ordered Cd₀.₅Hg₀.₅Se (space group Cm)
functional: PBEsol
atomic volume: 29 Å^3/atom